First-principles data

- copper dialuminide (I4/mcm, #140), freestanding 4.8 nm (110) film, 45-layer slab, Al-terminated on both sides, outermost Al–Al interlayer spacing 1.35 Å before relaxation, transport along [001] at 300 K, projected onto atomic spheres: r2SCAN layer-resolved ballistic conductance fraction (layer 7 from the top, Cu plane) 4.8 %, layer-resolved ballistic conductance fraction (layer 8 from the top, Al plane) 1.0 %, layer-resolved ballistic conductance fraction (layer 9 from the top, Al plane) 2.0 %, layer-resolved ballistic conductance fraction (layer 10 from the top, Al plane) 1.0 %, layer-resolved ballistic conductance fraction (layer 11 from the top, Cu plane) 5.0 %, layer-resolved ballistic conductance fraction (layer 12 from the top, Al plane) 1.0 %
- amorphous SiO2 surface model (OH coverage = 4.1 nm⁻²), band of the Si-O stretch of OH bonded to Si (mixed with the motion of the slab's own bonds; one mode per cell) at the reacting site after the step O-H* + (O)2Hf(C5H5)(NMe2)* → (O)3Hf(C5H5)* + HNMe2 (earlier: HfCp(NMe2)3 binds at O-H and loses NMe2 as HNMe2, then the grafted group loses NMe2 as HNMe2 to another O-H), slab model with a cell area of 1.5 nm²: rev-vdW-DF2 (remark: one small patch, and a learned potential made the glass; the product may have lower forms) ⟨d⟩ of the stretching bonds 1.628 Å
- amorphous In-Zn oxide (In:Zn = 1:5), Zn atom (neighbours O at 1.93, 1.96 and 2.01 Å; H at 1.75 Å; nearest metal Zn at 2.85 Å; 1.75 Å from the defect) at an O vacancy holding one H (charge +1; as H on metal; the missing O was bonded to 2 In and 2 Zn; nearest metals Zn at 2.0 Å, Zn at 2.0 Å, In at 2.2 Å, In at 2.9 Å and Zn at 3.2 Å): r2SCAN (remark: not checked against measurements; a learned potential made the glass; without the cell's charged background, about 0.2 eV higher per unit of positive charge; with the core hole its sign may differ) Zn 1s binding energy shift in the initial-state approximation, relative to the Zn mean in the pristine film 0.56 eV, initial-state Zn 1s core-level shift (CLS) from the same atom's binding energy in the pristine structure 0.72 eV
- addition reaction WOF4 + BCl3 → W(BCl2O)ClF4 in the gas phase: ωB97X-D3(BJ) B···Cl separation in the product after cleavage of this bond 3.80 Å, MBO of the broken B–Cl bond in the product 0.00, length of the newly formed W–Cl bond in the product 2.27 Å, W-Cl Mayer BO (bond formed, product) 1.19, length of the newly formed B–O bond in the product 1.36 Å, B-O Mayer BO (bond formed, product) 1.12
- the aqueous equilibrium [Co(SO4)(H2O)5]⁺ ⇌ [Co(SO4)(OH)(H2O)4] + H⁺, ligand, in any protonation state: sulfate: LC-ωPBE-D3(BJ)/SMD//B3LYP-D4 with no outer waters and a literature proton hydration energy (remark: the same calculation in ωB97M-V/SMD missed its lab check; the method's mean absolute error on like measurements is 4.1 log units) pK_a at 25 °C -0.2
- splitting of surface-bound WOF4 into adsorbed WF4 and one oxygen adatom on the silicon-terminated (112) face of tetragonal WSi2 precovered with 6.4 chlorine atoms per square nanometer, periodic surface cell of 1.24 square nanometres: r²SCAN+rVV10//rev-vdW-DF2 (remark: the same calculation in rev-vdW-DF2 missed its lab check on clean surfaces' barriers; the layer has a lower arrangement that the search missed; the saddle has no imaginary mode on a rigid slab; the surface itself rearranges; may include a further rebuilding of the surface) apparent activation energy relative to the gas-phase reactant 1.19 eV
- one adsorbed Pt atom on a (110)-oriented Cu substrate compressed by 3% along both in-plane directions: transition-state theory on RPBE with r²SCAN+rVV10's prefactor (remark: not checked against measurements; the adatom is metastable, as it's lower once it enters or rearranges the surface) hopping rate per path in the easiest direction at 25 °C 73000 s⁻¹, hopping rate per path in the easiest direction at 100 °C 2.3e+06 s⁻¹, hopping rate per path in the easiest direction at 250 °C 1.1e+08 s⁻¹, hopping rate per path in the easiest direction at 400 °C 9.9e+08 s⁻¹
- β-trisilicon tetranitride, boron replacing silicon adjacent to titanium replacing silicon, ground-state configuration in each charge state: DD-r²SCAN (remark: the pair may not be bound; the supercell may bias an open shell's anisotropy; not checked against measurements) strain derivative of the defect formation energy, dE_f/dε, for biaxial tension in the (001) plane, q = -2, EF at the VBM -6 meV/%, dE_f/dε for uniaxial stress ∥ [100] (ε > 0 in tension, q = -2, EF = E_VBM, min. over orientations) -67 meV/%, max ∂E_form/∂ε for [100] uniaxial stress, tension positive, maximum taken over orientations, charge state q = -2, εF = VBM 42 meV/%
- nitrogen vacancy near the Si3N4/Si(111) interface, 2.4 Å deep in the a-Si3N4 layer measured from interface 1, bonded to 3 Si: HISS (remark: one site in one model; the defect moves or rebonds away from this site; the same calculation in HSE06 missed its lab check) U_eff (q = 0) -2.92 eV
- ordered Mg0.25Zn0.75Se (P-43m, #215), interstitial palladium, atomically ordered alloy: HSE06 (remark: a lower state may be missing; less sure for a partly filled d or f shell; the host's gap may be too narrow; this method missed its lab check) E(+/0) - E_VBM 0.80 eV, E_CBM - E(+/0) 1.84 eV
- hydroxylated α-Al2O3(0001) surface with 15.3 bridging OH groups per nm², band of the Al-O stretch of OH bonded to two Al (mixed with the bend of OH bonded to two Al; one mode per cell) at the reacting site before the step O-H* + (O)2MoF4* → (O)3MoF3* + HF (earlier: MoF6 binds at O-H and loses F as HF, then the grafted group loses F as HF to another O-H), slab model with a cell area of 1.4 nm²: r²SCAN+rVV10 (remark: less sure, as it couples to atoms that were held) weight of the assigned motion in the band 50 %
- reaction Ru(hfac)2(CO)2* + O* → Ru(hfac)2(CO)* + CO2* on Ru(0001), hfac: hexafluoroacetylacetonate: harmonic transition-state theory on r²SCAN+rVV10//rev-vdW-DF2 (remark: the same calculation in rev-vdW-DF2 missed its lab check on barriers; a lower path, on which other bonds change too, may exist) log₁₀(k1/s⁻¹), forward step, per site with θ = 1 for each adsorbed reactant, T = 200 °C -10.9, log₁₀(k1/s⁻¹), forward step, per site with θ = 1 for each adsorbed reactant, T = 300 °C -6.6, log₁₀(k1/s⁻¹), forward step, per site with θ = 1 for each adsorbed reactant, T = 400 °C -3.7, log10 of the reverse rate coefficient in s⁻¹ per surface site at 300 °C, for unit coverages of the reacting species -9.5